{"compound": "Rb4O6", "space_group": "Fdd2", "method": "HSE06", "largest sphere-integrated O moment magnitude [Bohr magnetons]": 0.27}
{"compound": "Mg3CaGeN4", "space_group": "Cm", "method": "r2SCAN", "number of electrons in occupied 4s states per Ge atom": 1.0, "Ge 4s-band center vs. VBM (occupied states) [eV]": -10.95, "number of electrons in occupied 4p states per Ge atom": 1.3, "Ge 4p-band center vs. VBM (occupied states) [eV]": -4.28, "number of electrons in occupied 2p states per N atom": 4.8, "N 2p-band center vs. VBM (occupied states) [eV]": -2.14}
{"compound": "MgMn4O8", "space_group": "R-3m", "method": "r2SCAN+U", "me* [m_0]": 1.50}
{"compound": "Sr3B4H12O3", "space_group": "Cmc21", "method": "r2SCAN", "hole effective mass along a [m_0]": 2.7, "effective hole mass along the crystallographic c axis [m_0]": 3.8, "hole effective mass along the b axis [m_0]": 4.4}